First-principles data

ScGe₂SbTe₅ (No. 156) | r²SCAN | hole effective mass m_h* harmonically averaged over directions 0.083 m₀
HfZrO3Te (Pmm2) | PBE (remark: doubtful: it relaxed to a cell whose proportions differ from the given one's by over 8%) | hole effective mass m_h* harmonically averaged over directions 2.125 m₀
GaBP₂ (No. 160), -0.8% biaxial strain parallel to (0001) | PBE | hole effective mass m_h* harmonically averaged over directions 0.264 m₀ | strain energy per atom 1.551 meV/atom | avg. in-plane stress (+ = tension) -1.909 GPa
InSc₅N₆ (No. 10), [010] axis strained uniaxially by +2% | PBE | hole effective mass m_h* harmonically averaged over directions 0.445 m₀ | strain energy per atom 4.952 meV/atom | tension-positive uniaxial stress 6.660 GPa
ZrSiO₄ (zirconium orthosilicate) (No. 14) | PBEsol (remark: doubtful) | hole effective mass m_h* harmonically averaged over directions 2.241 m₀
tetragonal BFO, +1.6% biaxial strain parallel to (001) | LDA+U | hole effective mass m_h* harmonically averaged over directions 2.099 m₀ | highest spin moment of any atom 3.984 μ_B [experiment: unstrained BiFeO3 (perovskite, R3c): ordered moment 3.7 μB (for Fe, neutron diffraction)]
ordered Hf₀.₂₅Zr₀.₇₅O₂ (No. 38), pressure: 15 GPa | mBJ (remark: doubtful) | hole effective mass m_h* harmonically averaged over directions 1.166 m₀
rock-salt cesium chloride (No. 225) | r²SCAN (remark: doubtful) | hole effective mass m_h* harmonically averaged over directions 1.887 m₀
Ag₃Cl₂Br (No. 187) | PBEsol (remark: doubtful) | hole effective mass m_h* harmonically averaged over directions 1.007 m₀
Si₂GeN₄ (No. 11) | GFN1-xTB (tight binding) | hole effective mass m_h* harmonically averaged over directions 2.068 m₀
Zr₂PbCaO₆ (No. 99) | PBEsol (remark: doubtful) | hole effective mass m_h* harmonically averaged over directions 1.039 m₀
MgGeO₂ (No. 99), pressure: 3 GPa | PBE | hole effective mass m_h* harmonically averaged over directions 0.985 m₀
ordered HfS₁.₅Se₀.₅ (No. 156), +1.5% biaxial strain parallel to (0001) | PBE+D3(BJ) | hole effective mass m_h* harmonically averaged over directions 0.311 m₀ | strain energy per atom 4.271 meV/atom | avg. in-plane stress (+ = tension) 2.296 GPa
InB₃O₆ (No. 5) | LAK | hole effective mass m_h* harmonically averaged over directions 2.646 m₀
GaSc₄B₂N₇ (No. 8) | PBE (remark: doubtful) | hole effective mass m_h* harmonically averaged over directions 0.754 m₀
ordered In₀.₇₅Ga₀.₂₅Se (No. 156), ε = -1.5% along [11̄00], all other strain components zero | PBE+D3(BJ) | hole effective mass m_h* harmonically averaged over directions 0.144 m₀ | strain energy per atom 1.372 meV/atom | tension-positive uniaxial stress -1.025 GPa